DFT results

## near-interface V_O–F defect in the m-HfO2(001)/a-SiO2 stack, 5.9 Å from interface 1 in m-HfO2
HSE06 results
remark: one site in one model; shallow levels aren't counted
thermodynamically stable charge state at E_F = E_VBM of monoclinic HfO2: 1 e
lowest-energy charge state with E_F at the CBM of monoclinic HfO2: -1 e